Crystal & Symmetry & Method & Heat of formation [eV atom⁻¹] \\
\hline
CuHg$_2$AlTe$_3$Se & Pc & DFT-PBEsol & -0.2 \\